Simulation summary

compound & symmetry & case & functional & remark & result \\
\hline
SrBeSbH & P3m1 & +1.5% uniaxial strain along [0001] & SOGGA11 & without LO-TO splitting & ω$_{max}$(Γ) 1420 cm-1 \\
CsRbMg2Bi2 & P4mm & - & r2SCAN+rVV10 & - & formation energy referenced to the P4/nmm phases of CsMgBi and RbMgBi 4.399 meV per atom \\
RbZnCdBO3Cl2 & R3 & - & DFT (PBEsol) & - & K$_0$ 28 GPa \\
In2 Rh1 Y1 & Cmcm & +0.8% biaxial strain in the (100) plane & DFT (PBEsol) & without LO-TO splitting & ω$_{max}$(Γ) 183 cm-1 \\